## OH- and H-covered GaAs(110), each outermost Ga bearing one OH and each outermost As one H, reaction O-H* + HfCl4 → O-HfCl3* + HCl (first ligand exchange), 1.35 nm² simulation cell
RPBE//r²SCAN+rVV10 results
remark: not checked against measurements
adsorption energy before reaction, E(adsorbed) − E(separated): -0.20 eV
energy of the separated products relative to the separated reactants: -0.02 eV
energy of reaction from isolated reactants to adsorbed products, before any product desorbs: 0.27 eV
desorption energy of the gaseous product: -0.29 eV

## hydroxylated bixbyite In2O3(111), with 3.4 bridging OH per nm², reaction O-H* + Hf(NMe2)4 → O-Hf(NMe2)3* + HNMe2 (first ligand exchange), 1.78 nm² cell
RPBE//r²SCAN+rVV10 results
remark: not checked against measurements
adsorption energy before reaction, E(adsorbed) − E(separated): 0.46 eV
energy of the separated products relative to the separated reactants: 0.35 eV
ΔE_rxn from the separated reactants to the separated products, at the most favourable site found: -0.43 eV
energy of reaction from isolated reactants to adsorbed products, before any product desorbs: 0.49 eV
desorption energy of the gaseous product: -0.14 eV

## clean surface of amorphous InGaZnO4, etch step HF(g) → F (on 1 In and 1 Zn) + H (on 1 O) (HF splitting its H-F bond, starting over In and O), in-plane supercell area: 1.16 nm2
r²SCAN+rVV10 results
remark: not checked against measurements; one patch of a glass that a learned potential made
E_ads of the reactant prior to reaction (more negative = stronger binding): -0.87 eV
E(product) − E(separated reactants): -1.71 eV

## AlF3/α-AlF3(01-12) with one AlF3 unit added, ligand transfer F* + AlCl(CH3)2 → CH3* + AlFCl(CH3), which hands CH3 to the added Al atom (originally bonded to 5 F), in-plane supercell area: 1.92 nm2
ωB97M-V//r²SCAN+rVV10 results
remark: not checked against measurements
E_ads of the reactant prior to reaction (more negative = stronger binding): -2.21 eV
ΔE (separated reactants → separated products): -0.18 eV
energy of reaction from the isolated reactants to the adsorbed products, without desorption: -0.48 eV
product desorption energy: 0.29 eV